## beta-silicon carbide, Ar_{i} center, in the most stable geometry along its diffusion pathway
r2SCAN results
remark: not checked against measurements
lowest principal elastic dipole moment at charge 0 (positive sign: defect expands the lattice): 11.3 eV
middle principal value of the elastic dipole tensor Pij at q = 0 (positive = expands the crystal): 13.4 eV
highest principal component of the elastic dipole tensor, P_max (charge state 0, positive for expansion of the host): 57.7 eV

## Si2N2O (Cmc21), O on N's site, in its lowest form at each charge
r2SCAN results
remark: not checked against measurements
lowest of the three principal elastic dipole components, charge -1, Fermi level pinned to the VBM (positive = lattice dilation): -9.3 eV
P2 (principal elastic dipole components ordered P1 ≤ P2 ≤ P3, positive = expansive), q = -1, EF = E_VBM: 2.9 eV
highest elastic dipole principal value for the defect with charge -1, Fermi level at the top of the valence band (expansion positive): 12.0 eV

## wurtzite aluminum nitride (P6_3mc), Y_{Al}–H_{i}, most stable geometry for each charge state
r2SCAN results
remark: not checked against measurements
lowest of the three principal elastic dipole components, charge -1, Fermi level pinned to the VBM (positive = lattice dilation): 14.0 eV
P2 (principal elastic dipole components ordered P1 ≤ P2 ≤ P3, positive = expansive), q = -1, EF = E_VBM: 22.4 eV
highest elastic dipole principal value for the defect with charge -1, Fermi level at the top of the valence band (expansion positive): 29.0 eV

## rutile germanium oxide, F_{O} center, most stable geometry for each charge state
r2SCAN results
remark: not checked against measurements
lowest of the three principal elastic dipole components, charge +1, Fermi level pinned to the VBM (positive = lattice dilation): -4.2 eV
P2 (principal elastic dipole components ordered P1 ≤ P2 ≤ P3, positive = expansive), q = +1, EF = E_VBM: 2.8 eV
highest elastic dipole principal value for the defect with charge +1, Fermi level at the top of the valence band (expansion positive): 9.4 eV

## wurtzite gallium(III) nitride, Ag_{Ga} center, most stable geometry for each charge state
HSE06 results
remark: not checked against measurements
lowest of the three principal elastic dipole components, charge -2, Fermi level pinned to the VBM (positive = lattice dilation): 10.3 eV
P2 (principal elastic dipole components ordered P1 ≤ P2 ≤ P3, positive = expansive), q = -2, EF = E_VBM: 10.3 eV
highest elastic dipole principal value for the defect with charge -2, Fermi level at the top of the valence band (expansion positive): 15.3 eV

## monoclinic hafnium dioxide, Ru_{i} center, most stable geometry for each charge state
HSE06 results
remark: the spin is unsure; the supercell may bias an open shell's anisotropy; not checked against measurements
lowest of the three principal elastic dipole components, charge +2, Fermi level pinned to the VBM (positive = lattice dilation): 5.1 eV
P2 (principal elastic dipole components ordered P1 ≤ P2 ≤ P3, positive = expansive), q = +2, EF = E_VBM: 14.0 eV
highest elastic dipole principal value for the defect with charge +2, Fermi level at the top of the valence band (expansion positive): 19.0 eV

## cubic carbon (C) (Fd-3m), B_{i} center, most stable geometry for each charge state
r2SCAN results
lowest of the three principal elastic dipole components, charge +1, Fermi level pinned to the VBM (positive = lattice dilation): 16.9 eV
P2 (principal elastic dipole components ordered P1 ≤ P2 ≤ P3, positive = expansive), q = +1, EF = E_VBM: 26.9 eV
highest elastic dipole principal value for the defect with charge +1, Fermi level at the top of the valence band (expansion positive): 50.9 eV

## monoclinic IGZO (InGaZnO4) (P2/m), Ti_{Ga} center, cation-ordered phase, lowest-total-energy configuration at each defect charge
r2SCAN results
remark: not checked against measurements
lowest of the three principal elastic dipole components, charge +1, Fermi level pinned to the VBM (positive = lattice dilation): 1.2 eV
P2 (principal elastic dipole components ordered P1 ≤ P2 ≤ P3, positive = expansive), q = +1, EF = E_VBM: 2.0 eV
highest elastic dipole principal value for the defect with charge +1, Fermi level at the top of the valence band (expansion positive): 8.5 eV

## fluorite-type cobalt disilicide (Fm-3m), Zr_{Co} center
PBEsol results
remark: not checked against measurements
lowest eigenvalue of the elastic dipole tensor (positive for lattice expansion): 6.1 eV
intermediate eigenvalue of the elastic dipole tensor (positive for lattice expansion): 26.6 eV
largest principal value of the elastic dipole tensor (positive for lattice expansion): 26.6 eV

## bixbyite In2O3 (Ia-3), Zr on In's site, in its lowest form at each charge
r2SCAN results
remark: not checked against measurements
lowest of the three principal elastic dipole components, charge +1, Fermi level pinned to the VBM (positive = lattice dilation): -1.0 eV
P2 (principal elastic dipole components ordered P1 ≤ P2 ≤ P3, positive = expansive), q = +1, EF = E_VBM: -0.2 eV
highest elastic dipole principal value for the defect with charge +1, Fermi level at the top of the valence band (expansion positive): 0.3 eV

## monoclinic zirconium oxide (P2_1/c), Sn_{Zr} center, most stable geometry for each charge state
r2SCAN results
remark: not checked against measurements
lowest principal elastic dipole moment at charge 0 (positive sign: defect expands the lattice): -3.0 eV
middle principal value of the elastic dipole tensor Pij at q = 0 (positive = expands the crystal): -0.6 eV
highest principal component of the elastic dipole tensor, P_max (charge state 0, positive for expansion of the host): 1.8 eV

## HfZrO4 (Pc), interstitial Cr, an ordered alloy, in the lowest form on its migration path
HSE06 results
remark: a rival form or path lies close; the supercell may bias an open shell's anisotropy; not checked against measurements
lowest of the three principal elastic dipole components, charge +3, Fermi level pinned to the VBM (positive = lattice dilation): 15.3 eV
P2 (principal elastic dipole components ordered P1 ≤ P2 ≤ P3, positive = expansive), q = +3, EF = E_VBM: 20.7 eV
highest elastic dipole principal value for the defect with charge +3, Fermi level at the top of the valence band (expansion positive): 42.3 eV

## zircon-type hafnium orthosilicate, Vac_{O}–Vac_{O}, most stable geometry for each charge state
HSE06 results
remark: not checked against measurements
lowest of the three principal elastic dipole components, charge +4, Fermi level pinned to the VBM (positive = lattice dilation): 1.4 eV
P2 (principal elastic dipole components ordered P1 ≤ P2 ≤ P3, positive = expansive), q = +4, EF = E_VBM: 6.3 eV
highest elastic dipole principal value for the defect with charge +4, Fermi level at the top of the valence band (expansion positive): 15.5 eV

## zinc-blende aluminum arsenide (F-43m), O_{As} center, most stable geometry for each charge state
DD-r2SCAN results
remark: not checked against measurements
lowest of the three principal elastic dipole components, charge +1, Fermi level pinned to the VBM (positive = lattice dilation): -14.0 eV
P2 (principal elastic dipole components ordered P1 ≤ P2 ≤ P3, positive = expansive), q = +1, EF = E_VBM: -14.0 eV
highest elastic dipole principal value for the defect with charge +1, Fermi level at the top of the valence band (expansion positive): -0.8 eV

## beta-silicon nitride (P6_3/m), Vac_{Si} center, most stable geometry for each charge state
DD-r2SCAN results
remark: the supercell may bias an open shell's anisotropy; not checked against measurements
lowest of the three principal elastic dipole components, charge -1, Fermi level pinned to the VBM (positive = lattice dilation): -10.6 eV
P2 (principal elastic dipole components ordered P1 ≤ P2 ≤ P3, positive = expansive), q = -1, EF = E_VBM: 0.7 eV
highest elastic dipole principal value for the defect with charge -1, Fermi level at the top of the valence band (expansion positive): 3.6 eV

## low quartz (silicon dioxide), Hf_{Si} center, most stable geometry for each charge state
HSE06 results
remark: not checked against measurements
lowest principal elastic dipole moment at charge 0 (positive sign: defect expands the lattice): -0.2 eV
middle principal value of the elastic dipole tensor Pij at q = 0 (positive = expands the crystal): 4.6 eV
highest principal component of the elastic dipole tensor, P_max (charge state 0, positive for expansion of the host): 9.6 eV

## zinc-blende Si0.5Ge0.5, Vac_{Si}–H_{i}, ordered alloy, lowest-energy configuration for each charge state
HSE06 results
remark: the spin is unsure; not checked against measurements
lowest of the three principal elastic dipole components, charge -1, Fermi level pinned to the VBM (positive = lattice dilation): -5.9 eV
P2 (principal elastic dipole components ordered P1 ≤ P2 ≤ P3, positive = expansive), q = -1, EF = E_VBM: -5.9 eV
highest elastic dipole principal value for the defect with charge -1, Fermi level at the top of the valence band (expansion positive): 1.6 eV

## α-Al2O3 (R-3c), vacancy of Al next to a vacancy of O, in its lowest form at each charge
HSEsol results
remark: not checked against measurements
lowest of the three principal elastic dipole components, charge -1, Fermi level pinned to the VBM (positive = lattice dilation): 1.8 eV
P2 (principal elastic dipole components ordered P1 ≤ P2 ≤ P3, positive = expansive), q = -1, EF = E_VBM: 5.5 eV
highest elastic dipole principal value for the defect with charge -1, Fermi level at the top of the valence band (expansion positive): 13.5 eV

## diamond cubic Si (Fd-3m), interstitial Os, in its lowest form at each charge
HSE06 results
lowest of the three principal elastic dipole components, charge +1, Fermi level pinned to the VBM (positive = lattice dilation): 0.2 eV
P2 (principal elastic dipole components ordered P1 ≤ P2 ≤ P3, positive = expansive), q = +1, EF = E_VBM: 0.2 eV
highest elastic dipole principal value for the defect with charge +1, Fermi level at the top of the valence band (expansion positive): 3.0 eV

## cubic magnesia (MgO) (Fm-3m), Al_{Mg}–Vac_{Mg}, in the most stable geometry along its diffusion pathway
r2SCAN results
remark: a rival form or path lies close; not checked against measurements
lowest of the three principal elastic dipole components, charge -1, Fermi level pinned to the VBM (positive = lattice dilation): -1.9 eV
P2 (principal elastic dipole components ordered P1 ≤ P2 ≤ P3, positive = expansive), q = -1, EF = E_VBM: -1.9 eV
highest elastic dipole principal value for the defect with charge -1, Fermi level at the top of the valence band (expansion positive): -0.6 eV

## zinc-blende gallium(III) arsenide (F-43m), O_{As}–Vac_{Ga}, most stable geometry for each charge state
DD-r2SCAN results
lowest of the three principal elastic dipole components, charge -2, Fermi level pinned to the VBM (positive = lattice dilation): -17.2 eV
P2 (principal elastic dipole components ordered P1 ≤ P2 ≤ P3, positive = expansive), q = -2, EF = E_VBM: -17.2 eV
highest elastic dipole principal value for the defect with charge -2, Fermi level at the top of the valence band (expansion positive): -8.8 eV

## β-gallia (C2/m), Li_{Ga}–Li_{Ga}, most stable geometry for each charge state
r2SCAN results
remark: the supercell may bias an open shell's anisotropy; not checked against measurements
lowest of the three principal elastic dipole components, charge -1, Fermi level pinned to the VBM (positive = lattice dilation): -3.1 eV
P2 (principal elastic dipole components ordered P1 ≤ P2 ≤ P3, positive = expansive), q = -1, EF = E_VBM: 4.5 eV
highest elastic dipole principal value for the defect with charge -1, Fermi level at the top of the valence band (expansion positive): 15.1 eV

## ZnO, zinc-site potassium, in its lowest form at each charge
HSE06 results
remark: not checked against measurements
lowest of the three principal elastic dipole components, charge -1, Fermi level pinned to the VBM (positive = lattice dilation): 10.9 eV
P2 (principal elastic dipole components ordered P1 ≤ P2 ≤ P3, positive = expansive), q = -1, EF = E_VBM: 11.3 eV
highest elastic dipole principal value for the defect with charge -1, Fermi level at the top of the valence band (expansion positive): 11.3 eV

## alpha-titanium (P6_3/mmc), Cd_{Ti} center
RPBE results
remark: the same calculation in PBEsol missed its lab check
lowest eigenvalue of the elastic dipole tensor (positive for lattice expansion): 1.3 eV
intermediate eigenvalue of the elastic dipole tensor (positive for lattice expansion): 1.3 eV
largest principal value of the elastic dipole tensor (positive for lattice expansion): 3.7 eV